CdSnSeTe, sheet by LDA => lowest zone-center optical phonon frequency (negative if imaginary) 15.71 cm⁻¹
SrW$_{2}$Se$_{6}$ [C2/m] by PET-MAD-S 1.6 (machine-learned potential) => lowest zone-center optical phonon frequency (negative if imaginary) 55.60 cm⁻¹
Ru$_{6}$Al$_{5}$Si [Cmmm] by PBEsol => lowest zone-center optical phonon frequency (negative if imaginary) 122.9 cm⁻¹
Ta4Pd3Pt [Fmm2] by EAM (force field) (remark: doubtful: it relaxed to a cell whose proportions differ from the given one's by over 8%) => lowest zone-center optical phonon frequency (negative if imaginary) -64.46 cm⁻¹